Computed values

Task: estimate the r²SCAN+D3(BJ) result for a neutral P-on-Al antisite (site 2 of 3) in In3Al3PAs5 (R3) (24-atom cell, from the pure elements) (remark: doubtful: it includes the strain energy of another functional's geometry).
Answer: formation energy 2.92 eV

Task: estimate the r²SCAN+SOC result for neutral interstitial hydrogen in HfZn8 (I4/mmm, #139) (27-atom supercell, Hf-rich conditions) (remark: doubtful: it includes the strain energy of another functional's geometry).
Answer: formation energy 0.27 eV

Q: What does DFT-PBEsol give for a neutral lead vacancy defect in PbTi2O5 (Pmmn, #59) (supercell size: 32 atoms, reference: pure elements)?
A: The formation energy is 4.00 eV.

Task: estimate the DFT-HSE06 result for neutral interstitial boron in RuCoNiAl (I-4m2, #119) (supercell size: 32 atoms, reference: pure elements) (remark: doubtful: it includes the strain energy of another functional's geometry).
Answer: formation energy 0.74 eV

Q: What does DFT (LDA) give for neutral interstitial oxygen in Co3GaGe2 (P6/mmm, #191) (supercell size: 36 atoms, reference: pure elements) (remark: doubtful: it includes the strain energy of another functional's geometry)?
A: The formation energy is -0.76 eV.

Task: estimate the DFT (LDA) result for a neutral sulfur interstitial in ordered MoS1.25Te0.75 (Pm, #6) (supercell size: 24 atoms, reference: pure elements) (remark: doubtful: it includes the strain energy of another functional's geometry).
Answer: formation energy 0.19 eV

Task: estimate the OFR2 result for a neutral Se-on-Te antisite in Sc4TeSe3 (Pmmm) (32-atom cell, from the pure elements) (remark: doubtful: it includes the strain energy of another functional's geometry).
Answer: formation energy -1.05 eV

Q: What does MS-B86bl give for a neutral indium vacancy defect (site 2 of 2) in ordered In0.375Ga0.625P (Pmm2, #25) (supercell size: 32 atoms, reference: pure elements) (remark: doubtful: it includes the strain energy of another functional's geometry)?
A: The formation energy is 3.59 eV.

Q: What does DFT-PBEsol give for a neutral potassium vacancy defect (site 1 of 2) in K2YSbS4 (P2/m, #10) (supercell size: 32 atoms, reference: pure elements)?
A: The formation energy is 2.59 eV.

Task: estimate the mBEEF result for a neutral silver vacancy defect (site 1 of 2) in BaAg2GeSSe3 (P1, #1) (supercell size: 32 atoms, reference: pure elements) (remark: doubtful: it includes the strain energy of another functional's geometry).
Answer: formation energy 0.28 eV

Q: What does PET-OMAD-S (machine-learned potential) give for a neutral B interstitial in Ti4BTe2 (I4/m) (28-atom cell, from the pure elements)?
A: The formation energy is 0.43 eV.

Task: estimate the rVV10 result for a neutral selenium vacancy defect (site 1 of 3) in W3VS5Se3 (Pm, #6) (supercell size: 24 atoms, reference: pure elements).
Answer: formation energy 2.76 eV

Task: estimate the SevenNet-l3i5 (machine-learned potential) result for a neutral Se-on-S antisite in Cs4SSe (R-3m) (24-atom cell, from the pure elements).
Answer: formation energy -0.19 eV

Q: What does DFT-r2SCAN give for a neutral scandium vacancy defect (site 2 of 3) in Sc5AlN6 (Cmmm, #65) (supercell size: 24 atoms, reference: pure elements)?
A: The formation energy is 9.91 eV.

Q: What does DFT-r2SCAN give for a neutral As vacancy (site 2 of 4) in Ga4AlAs4Sb (R3m) (30-atom cell, from the pure elements)?
A: The formation energy is 4.51 eV.

Task: estimate the DFT (LDA) result for a neutral Cu vacancy (site 2 of 2) in CaMg6Cu6 (C2/m) (26-atom cell, from the pure elements) (remark: doubtful: it includes the strain energy of another functional's geometry).
Answer: formation energy 1.35 eV

Task: estimate the DFT-PBEsol result for a neutral gallium vacancy defect (next to 2 As and 2 P) in Ga2Al2PAs3 (Pmm2, #25) (supercell size: 32 atoms, reference: pure elements).
Answer: formation energy 4.01 eV

Q: What does DFT-HSE06 give for neutral interstitial boron in Ag3GaTe4 (I-42m, #121) (supercell size: 32 atoms, reference: pure elements) (remark: doubtful: it includes the strain energy of another functional's geometry)?
A: The formation energy is 0.84 eV.

Task: estimate the r²SCAN+D3(BJ)-ATM+SOC result for a neutral antimony vacancy defect in ZrNbSb (Pnma, #62) (supercell size: 24 atoms, reference: pure elements) (remark: doubtful: it includes the strain energy of another functional's geometry).
Answer: formation energy 4.44 eV

Q: What does rVV10 give for neutral antisite molybdenum on the platinum sublattice in Mo6PtAl (P-4m2, #115) (supercell size: 32 atoms, reference: pure elements) (remark: doubtful: it includes the strain energy of another functional's geometry)?
A: The formation energy is 0.73 eV.

Task: estimate the DFT-HSE06 result for a neutral hafnium vacancy defect in Hf4CuSi (P4/mcc, #124) (supercell size: 24 atoms, reference: pure elements) (remark: doubtful: it includes the strain energy of another functional's geometry).
Answer: formation energy 3.28 eV

Q: What does DFT-PBEsol give for a neutral arsenic vacancy defect (site 1 of 2) in Ga5NAs4 (Imm2, #44) (supercell size: 30 atoms, reference: pure elements)?
A: The formation energy is 2.46 eV.

Task: estimate the MACE-MPA-0 (machine-learned potential) result for a neutral I vacancy (site 3 of 3) in Na4LiI5 (R-3m) (30-atom cell, from the pure elements).
Answer: formation energy 2.51 eV

Q: What does PET-OMAD-S (machine-learned potential) give for a neutral selenium vacancy defect (site 3 of 5) in Cd5HgSe5Te (Cm, #8) (supercell size: 36 atoms, reference: pure elements)?
A: The formation energy is 2.01 eV.